First-principles data

The (123) surface of Pd6Ag5Ga (space group Immm, #71) was studied in DFT-r2SCAN, where its E_vac − EF equals 4.69 eV.
Within DFT-r2SCAN, the (201) surface of Sc3TiN4 (space group Cmmm, #65) is found to have an E_vac − EF of 2.49 eV.